LDA predicts that a (0001)-oriented film of Rh₂Ni₃ (thickness ≈ 10 Å, indexed as {111} in the underlying cubic cell, Pt substituted for the outermost Ni) has a work function of 5.96 eV. r2SCAN+rVV10 predicts that the (010) surface of AgAl3 [Pmmn] (8.0 Å film) has a work function of 4.48 eV.